Compound & System & Method & Remark & Result \\
\hline
Al2O3 on InGa3Zn2O8 (both amorphous) & In atom (bonded to 6 O at 2.05 to 2.49 Å; 2.5 Å from the defect's centre; 1.5 Å into the amorphous InGa3Zn2O8 from the interface) at an O vacancy with added 2 H (charge +2; 0.1 Å into the amorphous Al2O3 from the interface) in a stack & r²SCAN ΔSCF on HSE06 geometries & atoms' shifts narrowly missed their lab check; one small model of the interface; includes a wider rearrangement of the stack & core-level In 3d binding-energy shift (relative to the mean line inside the amorphous InGa3Zn2O8 without the defect) 0.66 eV \\
a-In–Ga–Zn–O with cation ratio In:Ga:Zn = 2:1:2 & O atom (of a hydroxyl; neighbours Zn at 2.07 Å (which has 4 O), In at 2.13 Å (6 O), In at 2.19 Å (5 O); H at 0.998 Å; 1.0 Å from the defect) at interstitial H (charge +1; as a hydroxyl; nearest metals Zn at 2.4 Å, Zn at 2.4 Å, In at 2.5 Å, In at 2.6 Å and Ga at 2.7 Å), 1 eV line broadening, absolute energy scale set by the measured peak of ZnO & r²SCAN with half a core hole & not checked against measurements; a learned potential made the glass & peak cross-section of the O K-edge absorption (1st of 3 peaks) 0.76 Mb; peak cross-section of the O K-edge absorption (2nd of 3 peaks) 0.86 Mb; peak cross-section of the O K-edge absorption (3rd of 3 peaks) 1.50 Mb \\
Al on Si's site with added H near the interface of nitrided SiO2 on the polar faces of 4H-SiC & d = 5.8 Å into 4H-SiC, interface 1, 4H-SiC (0001) (Si face)/nitrided SiO2 & HSE06 & one site in one model; this method missed its lab check & transition level above valence band of 4H-SiC (+1/0) 0.10 eV; transition level above valence band of 4H-SiC (0/-2) 2.66 eV \\
a-In–Ga–Zn–O with cation ratio In:Ga:Zn = 1:4:1 & O atom (bonded to 2 Ga and 1 Zn at 1.83 to 1.99 Å), defect-free, melt-quenched sample 3 & r2SCAN & such values missed their lab check; a learned potential made the glass & quadrupole coupling C_Q of ¹⁷O 5.82 MHz; field-gradient asymmetry η 0.30 \\